We ran r2SCAN meta-GGA on ordered YSc0.5In0.5N2 (Cmmm) (+2.4% biaxial strain in (001), no Poisson relaxation) and found that its mean nearest-neighbour distance is 2.365 angstrom, its minimum distance from N to its nearest neighbors is 2.305 angstrom and its distance from N to its farthest first-shell neighbor is 2.570 angstrom.
We ran OFR2 on Cs2KMoCl6 (Fm-3m) and found that its enthalpy of formation is -1.75 eV per atom.
We ran SevenNet-l3i5 (machine-learned potential) on τ-MnAl (P4/mmm) (-2.4% biaxial strain in the (110) plane, other dimensions held) and found that its min. optical phonon freq. at Γ (imag. as negative) is 288.9 cm-1.
When Na2RuBr6 (R-3) is calculated with r2SCAN+rVV10, the min. optical phonon freq. at Γ (imag. as negative) is -178.9 cm-1.
We ran DFT (PBEsol) on TiNbV2N4 (P3m1) and found that its enthalpy of formation is -1.29 eV per atom.
When ordered In0.8Al0.2P0.2As0.8 (R3m) (-3% axial strain along [11-20] at fixed cross-section) is calculated with DFT (PBEsol) (remark: without LO-TO splitting), the maximum zone-center phonon frequency (no LO-TO splitting) is 362 cm-1.
When TiPtCu4 (F-43m) (strained +4.5% in shear between [110] and [001]) is calculated with PET-OMat-S (machine-learned potential), the min. optical phonon freq. at Γ (imag. as negative) is 62.61 cm-1.
When Zn7SeS5Te (Cm) is calculated with PET-OMAD-S (machine-learned potential), the Hill-averaged shear modulus GH is 31.42 GPa, the isotropic Young's modulus in the Voigt–Reuss–Hill (VRH) scheme is 81.78 GPa, the maximum zone-centre vibrational frequency of the computational cell is 328.5 cm-1, the enthalpy of mixing ΔH_mix from the Imm2 end members Zn7Se6Te and Zn7S6Te is 1.587 meV atom⁻¹, the Poisson's ratio (Hill) is 0.301 and the polycrystalline longitudinal sound velocity is 4.842 km/s.
We ran vdW-DF-cx on CoNiCuSn2 (P3m1) ((11-20)-plane biaxial strain: -2%) and found that its atomic volume is 15.4 Å^3/atom.
We ran r2SCAN meta-GGA on SiO2 (C2221) (at 6 GPa) and found that its distance from O to its farthest first-shell neighbor is 1.613 angstrom and its volume strain εV is -17.23 %.
We ran SOGGA11 on LaAuGa6 (P4/mmm) and found that its atomic volume is 20.4 Å^3/atom.
When Na2Li2TiO4 (C2/m) is calculated with DFT (PBEsol) (remark: without LO-TO splitting), the maximum zone-center phonon frequency (no LO-TO splitting) is 641 cm-1.